Calculated properties

According to ωB97X-D3(BJ), the reactant complex of the gas-phase ligand exchange TiH3Br + BH3 → TiH4 + BH2Br (singlet) has a Mayer bond order (MBO) of the additional H–B bond linking the reactants of 0.67 and a net charge of the first reactant fragment from Hirshfeld population analysis of 0.09 e.